First-principles data

When CuPd8P2 [No. 12] is calculated with r²SCAN, the ħω_p (intraband, unscreened) is 4.12 eV, the lowest principal unscreened plasma frequency is 3.80 eV, the lowest plasmon frequency is 15.73 eV, the quasi-static Q_LSPR (−ε1/ε2) at 633 nm is 0.25, the solar absorptance of an opaque sample is 38 % and the fraction of daylight transmitted by a 10-nm-thick film is 26 %.
When ZnAgPtPd [No. 99] is calculated with r²SCAN, the ħω_p (intraband, unscreened) is 7.09 eV, the lowest principal unscreened plasma frequency is 7.01 eV, the quasi-static Q_LSPR (−ε1/ε2) at 633 nm is 0.40, the solar absorptance of an opaque sample is 34 %, the fraction of daylight transmitted by a 10-nm-thick film is 29 % and the hyperbolic bandwidth is 0.00 eV.
We ran r2SCAN+rVV10 on TiTeSe [C2/m] and found that its ħω_p (intraband, unscreened) is 1.85 eV, its lowest principal unscreened plasma frequency is 0.76 eV, its lowest plasmon frequency is 6.48 eV, its solar absorptance of an opaque sample is 56 %, its fraction of daylight transmitted by a 10-nm-thick film is 50 % and its hyperbolic bandwidth is 0.00 eV.
When Au2Pd3Mg [No. 65] is calculated with r²SCAN, the ħω_p (intraband, unscreened) is 5.16 eV, the lowest principal unscreened plasma frequency is 4.70 eV, the quasi-static Q_LSPR (−ε1/ε2) at 633 nm is 0.28, the solar absorptance of an opaque sample is 37 %, the fraction of daylight transmitted by a 10-nm-thick film is 27 % and the hyperbolic bandwidth is 0.00 eV.
We ran r²SCAN on Sn3Au2Sc3 [No. 189] and found that its ħω_p (intraband, unscreened) is 4.01 eV, its lowest principal unscreened plasma frequency is 3.46 eV, its lowest plasmon frequency is 13.00 eV, its quasi-static Q_LSPR (−ε1/ε2) at 633 nm is 0.16, its solar absorptance of an opaque sample is 40 % and its fraction of daylight transmitted by a 10-nm-thick film is 24 %.
When Sc3Ir2Zn3 [P-62m] is calculated with r²SCAN, the ħω_p (intraband, unscreened) is 4.28 eV, the lowest principal unscreened plasma frequency is 4.04 eV, the lowest plasmon frequency is 13.24 eV, the quasi-static Q_LSPR (−ε1/ε2) at 633 nm is 0.47, the solar absorptance of an opaque sample is 35 % and the fraction of daylight transmitted by a 10-nm-thick film is 28 %.
We ran r²SCAN on Zn2AuCa3 [No. 123] and found that its ħω_p (intraband, unscreened) is 5.86 eV, its lowest principal unscreened plasma frequency is 5.64 eV, its lowest plasmon frequency is 11.56 eV, its quasi-static Q_LSPR (−ε1/ε2) at 633 nm is 1.6, its solar absorptance of an opaque sample is 28 % and its fraction of daylight transmitted by a 10-nm-thick film is 56 %.
When InRhMg3 [No. 12] is calculated with r²SCAN, the ħω_p (intraband, unscreened) is 4.18 eV, the lowest principal unscreened plasma frequency is 3.59 eV, the lowest plasmon frequency is 11.59 eV, the quasi-static Q_LSPR (−ε1/ε2) at 633 nm is 0.16, the solar absorptance of an opaque sample is 37 % and the fraction of daylight transmitted by a 10-nm-thick film is 25 %.
When Zn2Pt2LaCa [No. 164] is calculated with r²SCAN, the ħω_p (intraband, unscreened) is 4.44 eV, the lowest principal unscreened plasma frequency is 3.57 eV, the lowest plasmon frequency is 11.77 eV, the quasi-static Q_LSPR (−ε1/ε2) at 633 nm is 0.64, the solar absorptance of an opaque sample is 40 % and the fraction of daylight transmitted by a 10-nm-thick film is 38 %.
When Ca2Zn2Sn3 [Cmcm] is calculated with r²SCAN, the ħω_p (intraband, unscreened) is 3.13 eV, the lowest principal unscreened plasma frequency is 1.98 eV, the lowest plasmon frequency is 12.86 eV, the solar absorptance of an opaque sample is 41 %, the fraction of daylight transmitted by a 10-nm-thick film is 18 % and the hyperbolic bandwidth is 0.00 eV.
We ran r²SCAN on SnMgCa2 [No. 225] and found that its ħω_p (intraband, unscreened) is 2.98 eV, its lowest plasmon frequency is 11.29 eV, its solar absorptance of an opaque sample is 42 %, its fraction of daylight transmitted by a 10-nm-thick film is 21 % and its mean imaginary part of the interband dielectric function from 800 to 2500 nm is 29.
When AgSb4Te7 [No. 164] is calculated with r2SCAN+rVV10, the ħω_p (intraband, unscreened) is 2.05 eV, the lowest principal unscreened plasma frequency is 1.47 eV, the lowest plasmon frequency is 16.24 eV, the solar absorptance of an opaque sample is 39 %, the fraction of daylight transmitted by a 10-nm-thick film is 9 % and the hyperbolic bandwidth is 0.00 eV.
We ran r²SCAN on AgCo3Pd2Se8 [R3m] and found that its ħω_p (intraband, unscreened) is 2.57 eV, its lowest principal unscreened plasma frequency is 2.41 eV, its lowest plasmon frequency is 19.79 eV, its solar absorptance of an opaque sample is 51 %, its fraction of daylight transmitted by a 10-nm-thick film is 28 % and its hyperbolic bandwidth is 0.00 eV.
We ran r²SCAN on GaCoFe2 [No. 216] and found that its ħω_p (intraband, unscreened) is 6.45 eV, its lowest plasmon frequency is 16.11 eV, its quasi-static Q_LSPR (−ε1/ε2) at 633 nm is 0.13, its solar absorptance of an opaque sample is 37 %, its fraction of daylight transmitted by a 10-nm-thick film is 21 % and its mean imaginary part of the interband dielectric function from 800 to 2500 nm is 12.
When Y5Ge3 [P63/mcm] is calculated with r²SCAN, the ħω_p (intraband, unscreened) is 1.69 eV, the lowest plasmon frequency is 14.56 eV, the solar absorptance of an opaque sample is 53 %, the fraction of daylight transmitted by a 10-nm-thick film is 28 %, the hyperbolic bandwidth is 0.00 eV and the mean imaginary part of the interband dielectric function from 800 to 2500 nm is 16.
When Rh7Yb4As6 [No. 229] is calculated with r²SCAN, the ħω_p (intraband, unscreened) is 2.17 eV, the lowest plasmon frequency is 17.80 eV, the solar absorptance of an opaque sample is 45 %, the fraction of daylight transmitted by a 10-nm-thick film is 26 % and the mean imaginary part of the interband dielectric function from 800 to 2500 nm is 35.
We ran r²SCAN on PdRhSb [No. 129] and found that its ħω_p (intraband, unscreened) is 3.31 eV, its lowest principal unscreened plasma frequency is 2.71 eV, its lowest plasmon frequency is 14.71 eV, its quasi-static Q_LSPR (−ε1/ε2) at 633 nm is 0.14, its solar absorptance of an opaque sample is 42 % and its fraction of daylight transmitted by a 10-nm-thick film is 21 %.
We ran r²SCAN on In2La [No. 227] and found that its ħω_p (intraband, unscreened) is 3.10 eV, its lowest plasmon frequency is 11.61 eV, its quasi-static Q_LSPR (−ε1/ε2) at 633 nm is 0.09, its solar absorptance of an opaque sample is 39 %, its fraction of daylight transmitted by a 10-nm-thick film is 21 % and its mean imaginary part of the interband dielectric function from 800 to 2500 nm is 47.
When CuLaAs [No. 194] is calculated with r²SCAN, the ħω_p (intraband, unscreened) is 3.17 eV, the lowest principal unscreened plasma frequency is 2.47 eV, the lowest plasmon frequency is 13.86 eV, the solar absorptance of an opaque sample is 57 %, the fraction of daylight transmitted by a 10-nm-thick film is 30 % and the hyperbolic bandwidth is 0.03 eV.
When AlGa4Mg [No. 12] is calculated with r²SCAN, the ħω_p (intraband, unscreened) is 9.40 eV, the lowest principal unscreened plasma frequency is 8.31 eV, the lowest plasmon frequency is 13.77 eV, the quasi-static Q_LSPR (−ε1/ε2) at 633 nm is 1.2, the solar absorptance of an opaque sample is 13 % and the fraction of daylight transmitted by a 10-nm-thick film is 10 %.
We ran r²SCAN on Sn3Au2Sr [No. 12] and found that its ħω_p (intraband, unscreened) is 4.13 eV, its lowest principal unscreened plasma frequency is 3.12 eV, its lowest plasmon frequency is 12.05 eV, its quasi-static Q_LSPR (−ε1/ε2) at 633 nm is 0.14, its solar absorptance of an opaque sample is 39 % and its fraction of daylight transmitted by a 10-nm-thick film is 23 %.
We ran r2SCAN+rVV10 on Ac2Ni2I [P-6m2] and found that its ħω_p (intraband, unscreened) is 2.52 eV, its lowest principal unscreened plasma frequency is 1.40 eV, its lowest plasmon frequency is 11.40 eV, its solar absorptance of an opaque sample is 51 %, its fraction of daylight transmitted by a 10-nm-thick film is 40 % and its hyperbolic bandwidth is 0.00 eV.
We ran r²SCAN on Sr2InAl7 [P-4m2] and found that its ħω_p (intraband, unscreened) is 4.27 eV, its lowest principal unscreened plasma frequency is 2.04 eV, its lowest plasmon frequency is 12.49 eV, its solar absorptance of an opaque sample is 39 %, its fraction of daylight transmitted by a 10-nm-thick film is 13 % and its hyperbolic bandwidth is 0.27 eV.
We ran r²SCAN on YScPdPt [F-43m] and found that its ħω_p (intraband, unscreened) is 5.99 eV, its lowest plasmon frequency is 11.96 eV, its quasi-static Q_LSPR (−ε1/ε2) at 633 nm is 0.56, its solar absorptance of an opaque sample is 38 %, its fraction of daylight transmitted by a 10-nm-thick film is 47 % and its mean imaginary part of the interband dielectric function from 800 to 2500 nm is 17.
We ran r²SCAN on RhFeV6 [No. 65] and found that its ħω_p (intraband, unscreened) is 4.53 eV, its lowest principal unscreened plasma frequency is 4.41 eV, its lowest plasmon frequency is 10.45 eV, its quasi-static Q_LSPR (−ε1/ε2) at 633 nm is 0.29, its solar absorptance of an opaque sample is 34 % and its fraction of daylight transmitted by a 10-nm-thick film is 16 %.
We ran r²SCAN on Mg3Pd2AgIn3 [P-62m] and found that its ħω_p (intraband, unscreened) is 5.75 eV, its lowest principal unscreened plasma frequency is 5.70 eV, its lowest plasmon frequency is 11.70 eV, its quasi-static Q_LSPR (−ε1/ε2) at 633 nm is 1.2, its solar absorptance of an opaque sample is 27 % and its fraction of daylight transmitted by a 10-nm-thick film is 31 %.
When Hf6NiTe2 [P-62m] is calculated with r²SCAN, the ħω_p (intraband, unscreened) is 3.00 eV, the lowest principal unscreened plasma frequency is 0.96 eV, the lowest plasmon frequency is 18.51 eV, the quasi-static Q_LSPR (−ε1/ε2) at 633 nm is 0.05, the solar absorptance of an opaque sample is 44 % and the fraction of daylight transmitted by a 10-nm-thick film is 26 %.
We ran r²SCAN on Ag2SbS3 [No. 71] and found that its ħω_p (intraband, unscreened) is 3.64 eV, its lowest principal unscreened plasma frequency is 2.42 eV, its lowest plasmon frequency is 17.54 eV, its solar absorptance of an opaque sample is 56 %, its fraction of daylight transmitted by a 10-nm-thick film is 48 % and its hyperbolic bandwidth is 0.00 eV.
When Zn4Cu3Zr2 [No. 69] is calculated with r²SCAN, the ħω_p (intraband, unscreened) is 3.13 eV, the lowest principal unscreened plasma frequency is 2.79 eV, the lowest plasmon frequency is 13.92 eV, the quasi-static Q_LSPR (−ε1/ε2) at 633 nm is 0.18, the solar absorptance of an opaque sample is 37 % and the fraction of daylight transmitted by a 10-nm-thick film is 19 %.
We ran r²SCAN on Sn5In2Mg [No. 44] and found that its ħω_p (intraband, unscreened) is 7.33 eV, its lowest principal unscreened plasma frequency is 7.25 eV, its lowest plasmon frequency is 12.55 eV, its quasi-static Q_LSPR (−ε1/ε2) at 633 nm is 1.8, its solar absorptance of an opaque sample is 13 % and its fraction of daylight transmitted by a 10-nm-thick film is 12 %.
We ran r²SCAN on TaW2 [Cmcm] and found that its ħω_p (intraband, unscreened) is 6.61 eV, its lowest principal unscreened plasma frequency is 5.75 eV, its quasi-static Q_LSPR (−ε1/ε2) at 633 nm is 0.09, its solar absorptance of an opaque sample is 37 %, its fraction of daylight transmitted by a 10-nm-thick film is 21 % and its hyperbolic bandwidth is 0.00 eV.
When ScMg2Ag [F-43m] is calculated with r²SCAN, the ħω_p (intraband, unscreened) is 3.89 eV, the lowest plasmon frequency is 11.63 eV, the quasi-static Q_LSPR (−ε1/ε2) at 633 nm is 0.19, the solar absorptance of an opaque sample is 42 %, the fraction of daylight transmitted by a 10-nm-thick film is 35 % and the mean imaginary part of the interband dielectric function from 800 to 2500 nm is 39.